Simulation summary

Calculations on cleavage fracture on a (0001) plane decorated with Pb_Ru substitutional defects in Ru in P6<sub>3</sub>/mmc (3.95 Pb atoms/nm² (1 per 4 primitive surface cells), charge-neutral supercell, cleaved between atomic layers 2.13 Å apart) with r²SCAN+rVV10 on r²SCAN geometries (remark: not checked against measurements; r2SCAN probably overstates the clean faces' magnetism) yield a relaxed work of separation (both faces together) of 4.27 J/m².
Calculations on decohesion at a (111) layer of interstitial hydrogen atoms in Ir in Fm-3m (7.82 H atoms/nm² (1 per 2 primitive surface cells), charge-neutral supercell, cleaved between atomic layers 2.22 Å apart) with r²SCAN+rVV10 on r²SCAN geometries (remark: not checked against measurements) yield a relaxed work of separation (both faces together) of 3.88 J/m².